Calculated properties

2H-CuAlO2, uniaxial [1-100] strain of -4.5% by MS-B86bl => calculated smallest direct gap 2.428 eV